Measurements on BN (hexagonal (graphite-like), P63/mmc) find a formation enthalpy of -254 kJ/mol, or -1.32 eV/atom. According to PET-OMat-S (machine-learned potential), boron nitride (P-6m2, no. 187) (remark: doubtful: it includes the strain energy of another functional's geometry) has a formation enthalpy of -1.3 eV per atom. At the LDA level, TaW2ZrS8 (Pmm2, no. 25) (remark: doubtful: it includes the strain energy of another functional's geometry) shows a formation enthalpy of -1.1 eV per atom. At the PBE level, a two-dimensional (2D) nanosheet of PtSeTe shows an electronic density of states near the Fermi level (within about 0.4 eV) of 0.245 states/eV per atom. According to r2SCAN+rVV10, Si substituting for N in YN (P63/mmc) (1 in 24) has a net spin magnetization integrated over the cell of 1 μ_B and a maximum site-projected spin moment of 0.307 μ_B. When TiSi (Pnma) is measured, the formation enthalpy is -39.2 kcal/mol (298 K). At the PBEsol level, FeB-type TiSi (Pnma) shows a formation enthalpy of -0.9 eV per atom. According to MACE-MPA-0 (machine-learned potential), the (11-20) surface of NiCuIn (P3m1, no. 156) (4.2 Å slab) has an E_surf of 0.9 J m⁻². According to WC, ScBiAl2O6 (R3, no. 146) has a formation enthalpy of -2.7 eV per atom. At the PBEsol level, the La(Ba) defect in barium manganese arsenide (I4/mmm, no. 139) (1 out of 5) shows a lattice parameter a of 3.993 Å, a cell length c of 12.81 Å, a doped-site bond distance d_avg, averaged over the 20 nearest neighbours of 3.637 Å and a ΔV_atom/V_atom of -2.900 %. At the HSE06 level, the (100) surface of Pb2SnSeTe2 (Imm2, no. 44) (4.4 Å slab) shows a VBM depth below vacuum of 4.7 eV. According to MACE-MPA-0+D3(BJ) (machine-learned potential), the (10-10) surface of In5AlN6 (P31m, no. 157) (15.6 Å slab) has an E_surf of 1.7 J m⁻². At the SCAN level, the P(Se) defect (next to 1 Hg and 3 Mg) in ordered Mg0.5Hg0.5Se (R3m, no. 160) (1 out of 14) (remark: doubtful: it includes the strain energy of another functional's geometry) shows a substitution energy of 2.4 eV. At the PBE level, the (100) surface of LaY3P4 (I4/mmm, no. 139) (8.7 Å slab) shows a mean nearest-neighbor separation of 2.815 Å, a film thickness measured between the outermost atomic centers of 5.945 Å and a shortest interatomic contact of 2.745 Å.